DFT results

We ran PET-OMat-S (machine-learned potential) on HfSnPt2S8 (C2/m) and found that its shear modulus (Hill average) is 26.83 GPa, its Young's modulus (Hill average) is 66.39 GPa, its Poisson's ratio (Hill average) is 0.237, its longitudinal speed of sound in a polycrystal is 3.638 km/s, its transverse speed of sound in a polycrystal is 2.135 km/s and its elastic Debye temperature is 250.8 K.
We ran rev-vdW-DF2 on Ge2ZnO3 (No. 11) (at the lattice parameters of Sn2ZnO3) and found that its calculated smallest direct gap is 1.676 eV.
We ran DFT-PBEsol on FeIr2Zn (R-3m) (spins up-up-down-down) and found that its magnetic moment is 0.00 μB/atom.
When GeGaSbSe (No. 156) is calculated with RPA@r2SCAN, the formation energy is -0.27 eV/atom.
We ran r2SCAN+D3(BJ) on C6H8N2O2 (No. 14) (at 6 gigapascals) and found that its lowest optical phonon at the zone centre (negative if imaginary) is 82.11 cm⁻¹.
When Hf2Mn2N (No. 65) is calculated with optB86b-vdW, the density of states within about 0.2 eV of the Fermi level is 0.778 states/eV per atom, the spin polarisation near the Fermi level is -43.48 % and the largest spin moment on one atom is 2.328 μB.
We ran SevenNet-l3i5 (machine-learned potential) on TiCo2Ni (No. 119) and found that its bulk modulus is 179 GPa.
We ran HSE06+D3 on ScSiS3 (P-31m) and found that its calculated band gap is 1.99 eV.
When CoRhCl6 (No. 148) is calculated with DFT-r2SCAN, the magnetic moment is 0.50 μB/atom.
We ran SCAN on TaPt7 (C2/m) and found that its volume is 15.0 Å³/atom.
When Cd5Zn2S6Se (No. 160) is calculated with DFT-PBEsol, the electron effective mass is 0.12 m_e.
When Ga5Al2P5Sb2 (R3m) is calculated with DFT-HSE06, the calculated smallest direct gap is 0.521 eV.
When TaRh2Al (No. 123) (-2% [110] uniaxial strain) is calculated with DFT-r2SCAN, the mean transverse strain is 0.703 %.
When Ti2Ag (No. 139) (-0.75% [001] uniaxial strain) is calculated with DFT-PBEsol, the density of states within about 0.2 eV of the Fermi level is 0.683 states/eV per atom and the mean Fermi velocity is 3.319 10⁵ m/s.
When Au2RuBr6 (No. 148) is calculated with DFT-PBEsol, the calculated band gap is 0.00 eV.
When BiTeS (No. 12) (+1% (001) biaxial strain) is calculated with DFT-PBEsol, the energy relative to the unstrained cell is 1.080 meV/atom and the mean in-plane stress, positive in tension is 0.587 GPa.